## low-density amorphous InGaZnO4 (4.75 g/cm³), Zn atom (bonded to 4 O; 3.80 Å from the defect) at interstitial H (charge -1; as H on metal; nearest metals In at 1.7 Å, Zn at 3.2 Å, Ga at 3.4 Å, Ga at 3.7 Å and Zn at 3.8 Å)
HSE06 on r2SCAN geometries results
remark: such values missed their lab check; a learned potential made the glass; usually not the lowest form at this charge; the sign means little, as η is near 1
quadrupole coupling C_Q of ⁶⁷Zn: -18.7 MHz